Computed values

* MnAsSe, (001)-oriented slab, slab thickness of about 8 Å, indexed in the ordered cell, As atoms nearest the surface replaced with P: DFT (PBEsol) mean distance to the nearest neighbour 2.268 Å, height between the outermost atoms 6.428 Å, distance from a replaced site to the nearest atom of the rest of the film 2.129 Å
* LuSbI6 [C2], ultrathin sheet, 1L nanosheet: HSE06+D3 mean distance to the nearest neighbour 2.990 Å, height between the outermost atoms 3.472 Å, lattice constant a 7.534 Å
* Sc5SiSe4 [I4/m], (100) slab, 4.3 Å thin film: r2SCAN meta-GGA mean distance to the nearest neighbour 2.596 Å, distance between the film's outermost nuclei 3.924 Å, shortest distance between two atoms 2.532 Å
* Ag2Al [P4/nmm], (100) slab, 5.7 Å thin film: r2SCAN meta-GGA mean distance to the nearest neighbour 2.774 Å, distance between the film's outermost nuclei 4.815 Å, shortest distance between two atoms 2.712 Å
* Hf2TaC2N [P3m1], (11-20) slab, 4.8 Å thin film: r2SCAN meta-GGA mean distance to the nearest neighbour 2.176 Å, distance between the film's outermost nuclei 3.276 Å, shortest distance between two atoms 2.140 Å
* HfPdZn2 [F-43m], (110) slab, 6.7 Å thin film: r2SCAN meta-GGA mean distance to the nearest neighbour 2.629 Å, distance between the film's outermost nuclei 5.251 Å, shortest distance between two atoms 2.588 Å
* CsKNa2Te2 [P-3m1], (11-20) surface, 10.7 Å film: HSE06 hybrid DFT mean distance to the nearest neighbour 3.257 Å, distance between the film's outermost nuclei 8.150 Å, shortest distance between two atoms 3.009 Å
* KLiMnCl6 [P312], (11-20) surface, 6.2 Å film: HSE06 hybrid DFT mean distance to the nearest neighbour 2.411 Å, distance between the film's outermost nuclei 5.758 Å, shortest distance between two atoms 2.221 Å
* Sc5AlN6 [Cmmm], (010) slab, 6.6 Å thin film: r2SCAN meta-GGA mean distance to the nearest neighbour 2.120 Å, distance between the film's outermost nuclei 4.401 Å, shortest distance between two atoms 2.021 Å
* Hf4InC2Sb [P-6m2], (11-20) slab, 8.3 Å thin film: r2SCAN meta-GGA mean distance to the nearest neighbour 2.390 Å, distance between the film's outermost nuclei 7.809 Å, shortest distance between two atoms 2.137 Å
* NiCu4Al2 [Cm], (010) slab, 5.4 Å thin film: r2SCAN meta-GGA mean distance to the nearest neighbour 2.450 Å, distance between the film's outermost nuclei 3.663 Å, shortest distance between two atoms 2.367 Å
* kotulskite (PdTe) [P63/mmc], (10-10) surface, 14.4 Å film: r2SCAN meta-GGA mean distance to the nearest neighbour 2.766 Å, distance between the film's outermost nuclei 13.05 Å, shortest distance between two atoms 2.742 Å
* CoCuO3 [R-3], (11-20) surface, 7.2 Å film: DFT (PBEsol) mean distance to the nearest neighbour 1.813 Å, distance between the film's outermost nuclei 6.556 Å, shortest distance between two atoms 1.686 Å
* Ba2SnBi2 [Immm], (001) slab, 10.2 Å thin film: r2SCAN meta-GGA mean distance to the nearest neighbour 3.378 Å, distance between the film's outermost nuclei 9.179 Å, shortest distance between two atoms 3.255 Å
* HfTiPd4Al2 [P-6m2], (11-20) slab, 4.2 Å thin film: r2SCAN meta-GGA mean distance to the nearest neighbour 2.548 Å, distance between the film's outermost nuclei 2.238 Å, shortest distance between two atoms 2.513 Å
* NbRh2Al [P4/mmm], (110) surface, 4.1 Å film: r2SCAN meta-GGA mean distance to the nearest neighbour 2.595 Å, distance between the film's outermost nuclei 2.083 Å, shortest distance between two atoms 2.582 Å